Computed values

Task: estimate the HSE06 result for ZnIn10Al8SiP20 [P1].
Answer: bandgap calculated with spin–orbit coupling (SOC) 2.26 eV

Task: estimate the PBEsol result for a (201)-oriented CuLaSb2 surface [P4/nmm, #129].
Answer: electron work function 4.02 eV

Q: What does r²SCAN+rVV10 give for a (311)-oriented GaMg2Rh surface [Fm-3m, #225]?
A: The surface energy σ is 1.10 J/m².

Task: estimate the HSE06 result for Ba2CeN6Ti2Y [P21, #4].
Answer: calculated direct band gap 1.89 eV and bandgap calculated with spin–orbit coupling (SOC) 1.84 eV

Task: estimate the r²SCAN+rVV10 result for a (100)-oriented In2RhSn surface [P42/mnm, #136].
Answer: surface energy σ 0.79 J/m²

Task: estimate the r²SCAN result for Ca9O9W2 [P4/nmm, #129].
Answer: bulk modulus 130 GPa

Task: estimate the r²SCAN result for Mn3InB [Pm-3m].
Answer: atomic volume 14.3 A^3/atom

Q: What does r²SCAN give for F6LiNaRbTl [P21, #4]?
A: The atomic volume is 15.4 A^3/atom.

Q: What does r²SCAN give for B5NaScZr2 [P-3m1, #164]?
A: The magnetization M is 0.00 Bohr magnetons per atom.

Q: What does r²SCAN+rVV10 give for Nb4O5 [P42/nmc]?
A: The formation energy per atom is -2.46 eV/atom.

Q: What does r²SCAN give for La9O9(O3)(O2)4 [C2/m]?
A: The atomic volume is 15.5 A^3/atom.

Task: estimate the r²SCAN result for a (102)-oriented F6SrTi surface [P42/mcm, #132].
Answer: ionization potential (IP) 9.48 eV